First-principles data

| Compound | Method | Magnetic moment [μB per atom] |
|---|---|---|
| 1T-HfSe2 | r2SCAN+rVV10 | 0.00 |